At the r²SCAN level, Pu4As3P (Pm-3m) shows a magnetic moment per atom of 2.50 Bohr magnetons per atom.